DFT results

formula & system & method & remark & result \\
\hline
surface decomposition of HN(CH3)2* to N(CH3)2* + H* on the Al termination of Ni2Al3(10-11) & - & optB88-vdW//rev-vdW-DF2 & the same calculation in rev-vdW-DF2 missed its lab check & activation barrier from the adsorbed reactant 0.75 eV; energy of the transition state relative to the gas-phase reactant -0.62 eV \\
surface reaction cyclo[CH2CH2CH2CH2CH2CH2CH2CH](ads) → cyclo[CH2CH2CH2CH2CH2CH2CHCH](ads) + H(ads) on Rh(100) & - & optB88-vdW//rev-vdW-DF2 & the same calculation in rev-vdW-DF2 missed its lab check & activation barrier from the adsorbed reactant 0.26 eV \\
reaction Co(iPr-amd)2* → Co(iPr-amd)* + iPr-amd* on Si-terminated CoSi2(111) & iPr-amd: N,N'-diisopropylacetamidinate & rev-vdW-DF2 & this method missed its lab check & activation barrier from the adsorbed reactant 0.41 eV; energy of the transition state relative to the gas-phase reactant -2.23 eV \\
CH3CCH* → CH2CCH* + H* on Hf/N-terminated HfN(100) & - & RPBE//rev-vdW-DF2 & - & activation barrier from the adsorbed reactant 1.49 eV; energy of the transition state relative to the gas-phase reactant 0.30 eV \\
reaction Mo(C6H6)* → Mo* + C6H6* on Mo/Si-terminated tetragonal MoSi2(110) & - & r²SCAN+rVV10//rev-vdW-DF2 & the same calculation in rev-vdW-DF2 missed its lab check & activation barrier from the adsorbed reactant 2.14 eV \\
bond-breaking step CH3CH2OH* → CH2CH2OH* + hydrogen adatom on molybdenum (110) with a preadsorbed PF3 density of 3.6 nm⁻² & 1.12 nm² cell & optB88-vdW//rev-vdW-DF2 & the same calculation in rev-vdW-DF2 missed its lab check on clean surfaces' barriers & activation barrier from the adsorbed reactant 0.77 eV; reverse activation barrier from the separately adsorbed products 1.22 eV; energy of the transition state less that on the clean surface, both relative to the gas -0.38 eV \\
Si3H8* → SiH3SiH2SiH2* + H* on the Si-terminated Mo3Si(110) surface with 3.0 CO/nm² preadsorbed & 1.35 nm² cell & RPBE//rev-vdW-DF2 & it may split as it lands & activation barrier from the adsorbed reactant 0.19 eV \\
reaction Hf(N(CH3)2)(Cp)* → Hf(N(CH3)2)* + (Cp)* on Si-terminated HfSi(210) (axes b < c < a) & - & r²SCAN+rVV10//rev-vdW-DF2 & the same calculation in rev-vdW-DF2 missed its lab check; the saddle has no imaginary mode on a rigid slab; a much lower path may exist & activation barrier from the adsorbed reactant 2.43 eV \\
CH3CH(CH3)OH* → CH3C(CH3)OH* + H* on Ru(0001) with 2.9 trimethylenemethane units per nm² preadsorbed & 1.02 nm² cell, tmm: trimethylenemethane & rev-vdW-DF2 & this method missed its lab check on clean surfaces' barriers & activation barrier from the adsorbed reactant 1.38 eV; energy of the transition state relative to the gas-phase reactant 1.04 eV \\
the reaction Si3H8* → SiH3SiH2* + SiH3* on Ni-terminated δ-Ni2Si(100) (axes b < a < c) precovered with 5.7 CO per nm² & 1.05 nm² cell & RPBE//rev-vdW-DF2 & the layer rearranges into a higher form than its reference, and a lower one may exist; it may split as it lands; the barrier may be too high, as the path starts above the reactants' lowest state & activation barrier from the adsorbed reactant 1.38 eV \\
CH3NH* → CH2NH* + H*, Al/Cu-terminated θ-CuAl2(101) & - & rev-vdW-DF2 & this method missed its lab check & activation barrier from the adsorbed reactant 1.41 eV \\
dissociation of adsorbed cyclo[CH2CHCHCHCHCHCHCH] into adsorbed cyclo[CHCHCHCHCHCHCHCH] and adsorbed H on the Al/Cu-terminated η2-CuAl(001) slab (axis convention b < c < a) & - & r²SCAN+rVV10//rev-vdW-DF2 & the same calculation in rev-vdW-DF2 missed its lab check & activation barrier from the adsorbed reactant 0.94 eV \\